{"compound": "(100)-oriented BaCaAg surface", "space_group": "P2_1/c, No. 14", "system": "Ca-terminated, with Ag beneath", "method": "r²SCAN", "work function [eV]": 2.78}
{"compound": "(401)-oriented V2W5 surface", "space_group": "C2/m, No. 12", "system": "V2W5-terminated, with V2W5 beneath", "method": "r²SCAN", "direction-averaged surface stress (tensile positive) [N/m]": 4.5}
{"compound": "La4GeBiTe2", "space_group": "P2/m", "system": "(111) surface, ending in La over La2GeBiTe2", "method": "r2SCAN+rVV10", "work function [eV]": 3.23}
{"compound": "Zr2TiPd4As4", "space_group": "Pm", "system": "(001) surface, ending in As over Pd, Pd, As and Ti", "method": "r²SCAN", "work function [eV]": 5.14}
{"compound": "WMoS4", "space_group": "Amm2, No. 38", "system": "tungsten-site vacancy", "method": "r2SCAN+rVV10 with HSE06 band edges", "remark": "further charges may be stable", "ZPL position for hole capture by a center of charge -2 [eV]": 0.79, "lattice relaxation energy for hole capture by the -2 charge state [eV]": 0.04, "E_em (radiative h⁺ capture, initial charge -2) [eV]": 0.75, "emission bandwidth at room temperature for hole capture by a center of charge -2 [eV]": 0.11}
{"compound": "Cu3V2O8", "space_group": "P21/c", "system": "(010) surface, ending in O (out of CuO) over Cu (out of CuO), O, V, CuO4, V, O and CuO", "method": "r²SCAN", "surface energy per unit area [J m⁻²]": 0.88}
{"compound": "CaLa2PtO6", "space_group": "P21/c", "system": "(001) surface, ending in half a plane of La over O, from the bulk band edges", "method": "HSE06", "EA [eV]": 0.08}
{"compound": "LaRu2Ge2", "space_group": "I4/mmm, No. 139", "system": "neutral lanthanum-site vacancy, La-rich", "method": "r²SCAN", "formation energy without structural relaxation [eV]": 4.95, "variation of the total magnetic moment [μ_B]": 0.0}
{"compound": "rocksalt cadmium oxide", "system": "interstitial cadmium (Cd_i) diffusion, ion charge: 2, path: the easiest", "method": "HSE06 on a learned potential's paths", "diffusion energy barrier [eV]": 0.04}
{"compound": "4H-SiC", "space_group": "P63mc", "system": "vanadium (V, which isn't a vacancy) on Si's site next to a vacancy of C", "method": "r²SCAN", "double donor level (+1/+2) above E_v [eV]": -0.01, "donor level (0/+1) above E_v [eV]": 1.04, "acceptor level (-1/0) above E_v [eV]": 1.25, "double acceptor level (-2/-1) above E_v [eV]": 2.34}
{"compound": "Ga5As3S3", "space_group": "Pmm2, No. 25", "system": "native sulfur interstitial, in the growth that favours it most", "method": "r2SCAN with HSE06 band edges", "remark": "further charges may be stable", "formation energy E_f of the defect with charge 0 for a Fermi level at the top of the valence band [eV]": 2.24, "formation energy E_f of the defect with charge -2 for a Fermi level at the top of the valence band [eV]": 5.31}
{"compound": "Ta2VO6", "space_group": "P42/mnm", "system": "(001) surface, ending in half a plane of VO2 over TaO2", "method": "r2SCAN+U", "atom-projected moment m of the V atoms closest to the surface [μ_B]": 1.97}
{"compound": "ZnAs2O4", "space_group": "P21/c", "system": "As on Zn's site", "method": "r2SCAN+rVV10 with HSE06 band edges", "remark": "further charges may be stable", "ZPL position for hole capture by a center of charge 0 [eV]": 3.01, "lattice relaxation energy for hole capture by the 0 charge state [eV]": 1.63, "mean phonon energy ħω for hole capture at q = 0 [meV]": 39, "lower bound on the electron–phonon coupling strength (Huang–Rhys S) for hole capture at defect charge 0": 42.2, "classical energy barrier for hole capture by multiphonon emission at charge 0 [eV]": 0.29, "E_em (radiative h⁺ capture, initial charge 0) [eV]": 1.38}
{"compound": "(10-2)-oriented Sr3W2O9 surface", "space_group": "C2/c, No. 15", "system": "O-terminated, with O and O beneath, from the bulk band edges", "method": "r²SCAN", "ionisation energy [eV]": 7.00}
{"compound": "CaBiO2F", "space_group": "P21/m", "system": "(100) surface, ending in F over CaBi", "method": "r²SCAN", "calculated E_g,surf [eV]": 2.97}
{"compound": "monoclinic zirconium dioxide", "system": "silicon-scandium pair (Si_Zr–Sc_Zr)", "method": "r²SCAN", "binding energy E_b (energy released on pairing) for Sc_Zr[-1] + Si_Zr[+1] ⇌ (Sc_Zr-Si_Zr)[0] [eV]": 0.47, "binding energy E_b (energy released on pairing) for Sc_Zr[-1] + Si_Zr[0] ⇌ (Sc_Zr-Si_Zr)[-1] [eV]": 0.23}